First-principles data

PET-OMat-S (machine-learned potential) predicts that tetragonal CaCuRuGe2 (space group I-4m2, tetragonal) has a Voigt–Reuss–Hill shear modulus of 38.35 GPa, a modulus of elasticity (Hill average) of 100.8 GPa, a C11 of 128.5 GPa, a C12 of 64.09 GPa, a C13 of 74.23 GPa and a C33 of 134.9 GPa.

r2SCAN+D3(BJ) predicts that monoclinic CH2ClF (chlorofluoromethane) (space group P2_1, monoclinic) (at 2 GPa) (remark: without LO-TO splitting) has a highest optical phonon frequency at Γ of 3226 1/cm.

r2SCAN+rVV10 predicts that rhombohedral ordered Si0.25Ge0.75 (space group R3m, rhombohedral) (+3% biaxial strain in the (0001) plane, other dimensions held) has a ΔE vs. the undeformed cell of 23.69 meV atom⁻¹ and a mean in-plane stress (negative in compression) of 5.383 GPa.

DFT-r2SCAN gives tetragonal PdNiGe (space group P4/nmm, tetragonal) an out-of-plane (c-axis) ρλ product of 31.69 10⁻¹⁶ Ω m².